DFT results

Crystal & System & Functional & Fluorine-nitrogen distance in the transition-state geometry, for the bond that breaks [Å] & Lower bound on the imaginary-mode wavenumber of the transition state [1/cm] \\
\hline
unmodified anatase TiO2(101) & etch step NF3(g) → F (on 1 Ti) + F (on 2 Ti) + NF (on 1 O), which frees NOF, with the surface's Ti-O and Ti-O parted (NF3 breaking its N-F bond), 1.16 nm² cell & r2SCAN+rVV10 & 1.90 & 250 \\